DFT results

## gas-phase EI fragmentation Ga(PH3) + e⁻ → [PH3]⁺ + Ga + 2e⁻
ωB97M-V//ωB97X-D3(BJ) results
remark: not checked against measurements
reaction threshold energy from thermochemistry at 0 K: 9.98 eV

## clean Ru(10-10) surface after uptake of 6.5 O atoms/nm², surface unit cell of 0.92 nm²
rev-vdW-DF2//r²SCAN+rVV10 results
remark: r2SCAN+rVV10 missed its lab check on level shifts; r2SCAN+rVV10's magnetism here may be an artefact
E_vac − E_F: 5.81 eV
modification-induced work function change, ΔΦ: 0.80 eV

## aqueous complex formation ([Ni(H2O)6]^2+ + NCS^- = [Ni(NCS)(H2O)5]^+ + H2O), ligand, in any protonation state: thiocyanate
LC-ωPBE-D3(BJ)/SMD//B3LYP-D4 with no outer waters results
remark: the same calculation in ωB97M-V/SMD missed its lab check; the method's mean absolute error on like measurements is 8.8 log units
log₁₀ K_bind (25 °C): 8.0

## oxygen interstitial defect in a-In-Zn-O, In/Zn = 2/1, site that forms a peroxide in charge state 0, with one O bonded to In at 2.07 and 2.37 Å and the other to Zn at 2.02 Å and In at 2.26 and 2.28 Å
r²SCAN results
remark: a learned potential made the glass; not checked against measurements, and a related check on crystals missed; a single hole may be bound too weakly; one site in one model; includes a lasting rearrangement of the glass
(0/−) level's depth below the conduction band minimum: 0.88 eV
(−/2−) level's depth below the conduction band minimum: 0.59 eV
acceptor ionization energy (0/−): 0.00 eV
(−/2−) level relative to the valence band maximum: 0.29 eV

## isolated Na atom dissolved in bond-switching-generated amorphous SiO2 of standard density, charge state 0, averaged over cells
PBEsol on r²SCAN geometries results
remark: not checked against measurements; the glass is a bond-switching model; charge or spin leaves the guest in some cells
migration barrier over 10 Å from the lowest-energy site: 0.26 eV

## reaction AgCl(C2H4)(g) + e⁻ → AgCl⁻(g) + C2H4⁺(g) + e⁻
PBE0-D3(BJ)//ωB97X-D3(BJ) results
remark: not checked against measurements
reaction threshold energy from thermochemistry at 0 K: 9.83 eV

## InGaZnO4 (P2/m), tin on the gallium site paired with an oxygen vacancy, cations ordered, O site, first shell of 2 Ga + 2 Zn with mean distance 1.99 Å, m_tot = 0 μB at q = +3 and 1 μB at q = +2, metastable (not lowest-energy) state at q = +3
DD-r²SCAN results
remark: one charge is never the lowest (negative U); the pair isn't bound at some charges; such values missed their lab check
vertical photoluminescence energy for electron capture at charge +3: 1.04 eV
vertical optical transition energy for electron ionization at q = +2: 3.95 eV
vertical PL energy, valence band hole captured by the defect at q = +2: 0.13 eV
vertical photoionisation energy for hole release from charge state +3: 3.05 eV

## monoclinic HfO2 (P21/c), gold on the hafnium site, +2 charge state, S = 1/2, symmetry close to C1
r²SCAN on HSE06 geometries results
sum of Au atomic spin populations: 0.00 electrons
sum of Hf atomic spin populations: -0.03 electrons
sum of O atomic spin populations: 1.04 electrons

## non-crystalline In–Ga–Zn oxide with [In]:[Ga]:[Zn] = 5:1:6, O atom (of a hydroxyl; neighbours Zn at 2.10 Å (which has 4 O), In at 2.28 Å (5 O), In at 2.36 Å (6 O); H at 0.998 Å; 1.0 Å from the defect) at interstitial H (charge +1; as a hydroxyl; nearest metals Zn at 2.5 Å, In at 2.6 Å, In at 2.7 Å, In at 3.1 Å and Ga at 3.2 Å), smeared by 1 eV, energy axis anchored to the peak position measured for ZnO
r²SCAN with half a core hole results
remark: not checked against measurements; a learned potential made the glass
maximum cross-section σ_max of the 1st of 3 O K-edge absorption peaks: 0.81 Mb
absolute height of the 2nd of 3 peaks in the oxygen K-edge absorption spectrum: 1.25 Mb
O K-edge XANES peak cross-section (peak 3 of 3): 1.04 Mb

## aqueous ScF2(H2O)-OSc(OH)2(H2O) + OH⁻ reaction (Sc–O cleavage, Sc2O3 cluster model), with 3 extra water molecules treated explicitly, 1 mol L⁻¹ etchant, via hydrolysis
ωB97M-V/SMD//B3LYP-D4 results
remark: this method missed its lab check; includes the metal's uptake of water; the metal may hold too few waters; forms with a further bridge, which can be much lower, were left out
ΔG_RC relative to isolated reactants (T = 25 °C): -110.2 kJ mol⁻¹
ΔG‡ (Sc–O cleavage, 25 °C, vs. separated reactants): -55.1 kJ mol⁻¹
Gibbs energy ΔG of the post-reactive complex relative to the reactants at infinite separation (25 °C): -64.4 kJ mol⁻¹

## a 4-layer stack of BN in Ab Bc Ca Ac stacking, sites lettered from the bottom, anions in capitals
rev-vdW-DF2 results
remark: not checked against measurements
lattice constant (fixed at the monolayer value): 2.509 Å
E_b per interface: 21.07 meV Å⁻²
electrostatic potential offset between vacuum plateaus (top minus bottom): 279.3 mV
vertical electric polarisation P_2D (upwards taken as positive): 2.473 pC/m

## gas-phase reaction SiMe3(NEt2) → SiMe2(NEt2) + Me
ωB97M(2)//PBE0-D3(BJ) results
bond dissociation enthalpy (BDE) at 298 K: 384.7 kJ mol⁻¹

## p(2×1)-O/Mo(110) (0.5 ML, threefold hollow), Cl atom (bonded to 3 Mo of the surface) of reacted HfCl4 (split into Cl3Hf (on Mo and O) and Cl (on Mo)), adsorbed at an areal density of 0.89/nm²
PBEsol ΔSCF on r²SCAN+rVV10 geometries results
remark: not checked against measurements; other products may be lower
Cl 2p3/2 binding energy shift relative to Cl bonded to Hf in gas-phase HfCl4 (work function of the adsorbate-free surface added): -2.03 eV

## F at the asymmetric 52.2° grain boundary (3 -4 0)/(2 -11 10) (Σ75) in CsCl-type NiAl, lowest arrangement found, 3.25 solute atoms per nm²
GGA-PBEsol results
remark: not checked against measurements; the solute changed the boundary's structure; a lower structure may exist
mean segregation energy E_seg per solute atom referenced to the lowest-energy site in bulk NiAl (negative = favorable): -3.32 eV

## gaseous TaCl2(NMe2)⁻, doublet, anion of: dichloro(dimethylamido)tantalum
r²SCAN-D4//ωB97X-D3(BJ) results
remark: a ground state's spin is unsure
E_elec(S = 3/2) − E_elec(S = 1/2): -0.03 eV

## isolated Rb⁰–Hf⁰ atom pair, lowest state identified, atoms colliding head-on, vs. initial relative kinetic energy
scalar-relativistic LDA results
remark: not checked against measurements
internuclear separation at closest approach for E = 300 eV: 0.928 Å
internuclear separation at closest approach for E = 1000 eV: 0.684 Å
internuclear separation at closest approach for E = 3000 eV: 0.506 Å

## gas-phase reaction SiH3(NSi2H6) + H2O → SiH2(NSi2H6)(OH) + H2, NSi2H6: disilylamido
r²SCAN-D4//PBE0-D3(BJ) results
ΔrH(298 K): -99.3 kJ mol⁻¹

## amorphous form of Ga2O3, Ga atom (bonded to 4 O at 1.81 to 1.90 Å) (the higher in coupling of 2 such), non-defective cell, melt-quench realization 1
r²SCAN results
remark: such values missed their lab check; a learned potential made the glass
⁷¹Ga quadrupolar coupling constant C_Q: 22.4 MHz
EFG asymmetry parameter η: 0.21

## isolated Pd⁰–Lu⁰ atom pair, lowest state found, E(AB) − E(A) − E(B)
scalar-relativistic Hartree-Fock results
remark: not checked against measurements
V(r = 0.35 Å): 10827.7 eV
V(r = 0.4 Å): 7390.3 eV
V(r = 0.45 Å): 5134.7 eV
V(r = 0.5 Å): 3595.2 eV
V(r = 0.6 Å): 1902.1 eV
V(r = 0.7 Å): 1077.8 eV

## aqueous cleavage of the Si-O bond of Si(CH3)3-OSi(OH)3 (a cluster model of a silylated oxide or low-k film) by HO2⁻ (keeping its O-O bond), associative pathway, 3 additional explicit waters, etchant concentration 1 mol/L
r²SCAN-D4/SMD//B3LYP-D4 results
remark: this method missed its lab check; the change with temperature is unreliable
log₁₀(k_TST/s⁻¹) per bond (80 °C, [etchant] = 1 M): 0.6

## Ta(NH)F adsorbed on the nitrogen-terminated (10-11) face of epsilon-phase TaN
rev-vdW-DF2 results
sum of net atomic Bader charges over the adsorbate: -0.27 e
Δφ on adsorption at 1.12 nm² per adsorbate: 0.22 eV
upper end of the adsorbate's harmonic vibrational spectrum: 3332 1/cm

## amorphous SiO2 with 4.1 Si-CH3 groups/nm², Si atom (in a molecule with no bond to the surface; bonded to 3 O and C) of intact adsorbed (3-aminopropyl)triethoxysilane, adsorbed at an areal density of 0.69/nm²
r²SCAN+rVV10 results
remark: one small patch, and a learned potential made the glass
length of the shortest silicon–oxygen bond: 1.63 Å
max. Si-O bond distance: 1.64 Å
Si-C bond distance: 1.85 Å
height above the topmost non-hydrogen atom of the adsorbate-free surface: 1.0 Å

## hydrogenation of the surface acac ligand to Hacac* by CH3CH2OH*, leaving CH3CH2O*, on Co(0001), Hacac: acetylacetone (enol), acac: acetylacetonate
r²SCAN+rVV10//rev-vdW-DF2 results
remark: not checked against measurements
surface reaction energy ΔE, each adsorbate in its own cell: -0.12 eV

## surface reaction Al(CH3CH(CH2)CH3)3Cl(ads) → Al(CH3CH(CH2)CH3)3(ads) + Cl(ads) on θ-CuAl2(001) with Al termination
optB88-vdW//rev-vdW-DF2 results
remark: the same calculation in rev-vdW-DF2 missed its lab check; no saddle was found on the path
top of the proposed energy profile, referenced to the adsorbed reactant: 0.52 eV

## non-crystalline In–Ga–Zn oxide with [In]:[Ga]:[Zn] = 1:3:6, O atom (bonded to 4 Zn; 3.98 Å from the defect) at interstitial H (charge -1; as a hydroxyl; nearest metals Ga at 2.4 Å, Zn at 2.5 Å, Zn at 2.6 Å, Zn at 2.7 Å and Ga at 2.9 Å)
LAK on r²SCAN geometries results
remark: such values missed their lab check; a learned potential made the glass; metals trap two of the electrons, and in HSE06 such forms are almost never as stable as charge +1; includes a lasting rearrangement of the glass; the sign means little, as η is near 1
¹⁷O C_Q: 1.56 MHz

## isolated H⁰–Mo⁰ atom pair, lowest electronic state found, positive when Mo carries the partial positive charge
scalar-relativistic r²SCAN results
dipole moment with the atoms 0.25 Å apart: 0.22 D
dipole moment with the atoms 0.3 Å apart: 0.25 D
dipole moment with the atoms 0.35 Å apart: 0.28 D
dipole moment with the atoms 0.4 Å apart: 0.32 D
dipole moment with the atoms 0.45 Å apart: 0.35 D
dipole moment with the atoms 0.5 Å apart: 0.40 D

## amorphous HfO2 between Ti3AlC(001) electrodes, Al atom (bonded to 2 O at 1.82 to 1.84 Å and 4 Ti at 2.77 to 2.87 Å; in the electrode's outer plane) in a stack
r²SCAN ΔSCF results
remark: atoms' shifts narrowly missed their lab check; one small model of the interface; the stack's own moments are left out; the frozen core made Al's shifts 12% off in test molecules
relative Al 2p binding energy (mean line inside the electrode set to zero): 0.71 eV

## polar o-ZrO2 with 6.25% of the cations replaced by Ge, one Zr30Ge2O64 quasi-random supercell as a single-domain (001) film, equibiaxial strain of -2%, Voigt axes set with 1 on the long axis and 3 on the polarization vector counted from the fluorite structure
GGA-PBEsol results
remark: not checked against measurements
clamped-film piezoelectric coefficient d33,f along the film normal: -3.00 pm/V

## gas-phase dissociative ionization e⁻ + AlCl(NEt2) → AlCl + NEt2⁺ (rearranged) + 2 e⁻
B2GP-PLYP-D3(BJ)//ωB97X-D3(BJ) results
remark: not checked against measurements
reaction threshold energy from thermochemistry at 0 K: 6.98 eV

## polar orthorhombic HfO2 (space group 29) with cation-site In at 6.25% and compensating O vacancies on 1.56% of the O sublattice, one Hf30In2O63 quasi-random supercell as a single-domain (001) film, equibiaxial strain of +2%, Voigt axes set with 1 on the long axis and 3 on the polarization vector counted from the fluorite structure
LDA results
remark: not checked against measurements
C44: 85 GPa
C55: 78 GPa
C66: 109 GPa

## bare AlN(10-10), Cl atom (in ClMoO2; bonded to Mo, and to Al of the surface) of reacted MoO2Cl2 (split into ClMoO2 (on Al and N) and Cl (on Al)), coverage 1.08 per nm²
r²SCAN ΔSCF on r²SCAN+rVV10 geometries results
remark: its lab check passed, but had no case like this; other products may be lower
Cl 2p3/2 core-level binding energy (CLBE, from the surface's pre-adsorption vacuum level, aligned to one measured peak): 203.62 eV

## CoSi2 (Fm-3m), interstitial rhenium atom
LAK + defect scattering theory results
remark: not checked against measurements
dρ_0/dc (c → 0): 17.2 μΩ cm per at.%